Formula & Symmetry & System & Theory & Result \\
\hline
Ba₂BiMnS₅ & #36 & for T = 300 K & r2SCAN+rVV10 & κ-weighted median phonon group velocity for transport along the most conductive direction 1.5 km s⁻¹; median τph (heat carriers, highest-κ direction) 6.4 ps \\
CdPtCl₆ & #163 & for T = 300 K & r2SCAN+rVV10 & κ-weighted median phonon group velocity for transport along the most conductive direction 1.2 km s⁻¹; median τph (heat carriers, highest-κ direction) 14 ps \\
In₅P₃S₃ & #25 & for T = 300 K & r2SCAN+rVV10 & κ-weighted median phonon group velocity for transport along the most conductive direction 1.5 km s⁻¹; median τph (heat carriers, highest-κ direction) 27 ps \\
Sr₂ScGaS₅ & #36 & for T = 300 K & DFT (r2SCAN) & median speed of heat-carrying phonons along the lowest-κ direction 2.1 km s⁻¹; median lifetime of heat-carrying phonons along the direction of lowest thermal conductivity 17 ps \\
Pr₃UO₆Cl₃ & #176 & for T = 600 K & DFT (r2SCAN) & median speed of heat-carrying phonons along the lowest-κ direction 1.9 km s⁻¹; median lifetime of heat-carrying phonons along the direction of lowest thermal conductivity 3.4 ps \\
CsDyZnTe3 & Cmcm & at 300 K & r2SCAN+rVV10 & median speed of heat-carrying phonons along the lowest-κ direction 0.70 km s⁻¹; median lifetime of heat-carrying phonons along the direction of lowest thermal conductivity 15 ps \\
ordered AuIn₀.₅Ga₀.₅O₃ & #15 & for T = 300 K & DFT (r2SCAN) & κ-weighted median phonon group velocity for transport along the most conductive direction 2.3 km s⁻¹; median τph (heat carriers, highest-κ direction) 11 ps \\
potassium metazirconate & #62 & for T = 300 K & DFT (r2SCAN) & median speed of heat-carrying phonons along the lowest-κ direction 1.8 km s⁻¹; median lifetime of heat-carrying phonons along the direction of lowest thermal conductivity 2.2 ps \\